| Formula | System | Theory | Remark | Result |
|---|---|---|---|---|
| gaseous Mn(CF3)(CO)4⁺ | doublet, cation of: tetracarbonyl(trifluoromethyl)manganese | ωB97M-V//ωB97X-D3(BJ) | a ground state's spin is unsure | electronic energy difference E(quartet) − E(doublet) 0.01 eV; electronic energy of the sextet relative to the doublet 0.01 eV |
| gaseous MnCp(CO)(N2)⁻ | doublet, anion of: carbonyl(cyclopentadienyl)(dinitrogen)manganese | r2SCAN-D4//ωB97X-D3(BJ) | the quartet is spin-contaminated, so the true gap may differ much | electronic energy difference E(quartet) − E(doublet) 0.90 eV |
| gaseous Ni(Me-amd)2⁺ | doublet, cation of: bis(N,N'-dimethylacetamidinato)nickel | r2SCAN-D4//ωB97X-D3(BJ) | - | electronic energy difference E(quartet) − E(doublet) 0.99 eV |
| gaseous Fe(CO)3(PF3)⁺ | doublet, cation of: tricarbonyl(trifluorophosphine)iron | r2SCAN-D4//ωB97X-D3(BJ) | a ground state's spin is unsure | electronic energy difference E(quartet) − E(doublet) 0.52 eV |
| gaseous NiH(dmamp)⁺ | doublet, cation of: (1-dimethylamino-2-methyl-2-propoxo)hydridonickel | PBE0-D3(BJ)//ωB97X-D3(BJ) | - | electronic energy difference E(quartet) − E(doublet) 0.32 eV |